- cubic In2O3, Os replacing In, charge +3, spin 1, on the In site with 6 O at a mean 2.19 Å, about C2 symmetry, nucleus: In with 6 O at 2.13 to 2.41 Å, 3.43 Å from the atom with the most spin, mean of 2 alike: DD-PBE0 on HSE06 geometries (remark: the isotropic part lacks core polarization) ¹¹⁵In isotropic hyperfine constant 43.6 MHz, ¹¹⁵In anisotropic HF coupling A_aniso (A∥ = A_iso + 2A_aniso) 1.98 MHz